Computed values

formula  symmetry  system  method  remark  result
copper (Cu)  Fm3̄m  substitutional Ni-Cl pair (both on Cu sites), 108 atoms in the defect-free supercell  RPBE on rescaled r2SCAN geometries  the same calculation in r2SCAN missed its lab check on indium's pairs in Cu and Ag  E_bind for the most energetically favourable geometry found (positive if bound) 0.009 eV
single V atom on freestanding 1T-HfSe₂ monolayer with one Se vacancy in the top Se layer  -  -  HSE06+rVV10 on r2SCAN+rVV10 geometries  the same calculation in r2SCAN+rVV10 missed its lab check  −ΔE_ads at the most stable site, relative to the free atom 2.95 eV; energy at the most stable site relative to an adatom on the pristine sheet -0.25 eV
iridium (Ir)  Fm3̄m  O_Ir–S_Ir defect pair, with both O and S off-center,, 108 atoms in the defect-free supercell  RPBE on rescaled r2SCAN geometries  the same calculation in r2SCAN missed its lab check on indium's pairs in Cu and Ag; may include binding to the vacancies beside the guests; the two sharing one site, which wasn't tried, may be lower  E_bind for the most energetically favourable geometry found (positive if bound) 0.878 eV
NiAl  Pm-3m  Ru-O pair (Ru on Ni's site and O off-centre on a vacant Ni site), CsCl type structure, 108-site supercell, 4.15 Å apart, on lattice sites 4.05 Å apart, sharing 1 host neighbour, O beside 4 Al and 1 Ni  RPBE on rescaled r2SCAN geometries  not checked against measurements; may include binding to the vacancy beside O  binding energy of the complex (positive if association is favoured) 0.106 eV
Ru  P63/mmc  Al-S pair (Al on Ru's site and S on Ru's site), 96-site supercell  r2SCAN meta-GGA  this method missed its lab check on indium's pairs in Cu and Ag; the interaction reaches far, so further shells and periodic images may matter  E_bind for the most energetically favourable geometry found (positive if bound) 0.297 eV
one Ti atom on free-standing monolayer 1H-MoTe2 with O in place of one Te of the upper face  -  -  r2SCAN+rVV10  this method missed its lab check; at its deepest site the atom has taken the place of one Mo, which it pushed off  −ΔE_ads at the most stable site, relative to the free atom 5.19 eV; most favorable site energy measured from bulk titanium -0.32 eV; energy at the most stable site relative to an adatom on the pristine sheet -3.37 eV
one W atom on free-standing monolayer 1H-MoS2 with two neighbouring empty S columns  -  -  r2SCAN+rVV10  this method missed its lab check; at its deepest site the atom has taken the place of one Mo, which it pushed off  −ΔE_ads at the most stable site, relative to the free atom 6.55 eV; most favorable site energy measured from bulk tungsten 1.81 eV; energy at the most stable site relative to an adatom on the pristine sheet -4.62 eV
one Zr atom on free-standing monolayer 1T-HfSe2 with one Se vacancy in the upper face  -  -  r2SCAN+rVV10  this method missed its lab check; a site away from the opening is lower  −ΔE_ads at the most stable site, relative to the free atom 4.80 eV; most favorable site energy measured from bulk zirconium 1.16 eV; energy at the most stable site relative to an adatom on the pristine sheet -0.32 eV
ruthenium aluminide (RuAl)  Pm3̄m  H_i-O_i defect pair, CsCl-structured host, 108-site supercell, separation 3.95 Å, disjoint first-neighbour shells, local environment of H: 2 Ru, 2 Al and of O: 2 Al  r2SCAN meta-GGA  not checked against measurements  binding energy of the complex (positive if association is favoured) -0.035 eV
one Sc adatom on free-standing monolayer 1T-PtSe₂ with one Pt vacancy  -  -  rev-vdW-DF2 on r2SCAN+rVV10 geometries  the same calculation in r2SCAN+rVV10 missed its lab check; may not be converged; the atom pulls one of the sheet's from its place; a much deeper state that heals the lattice may be missing  −ΔE_ads at the most stable site, relative to the free atom 9.46 eV; energy at the most stable site relative to an adatom on the pristine sheet -5.23 eV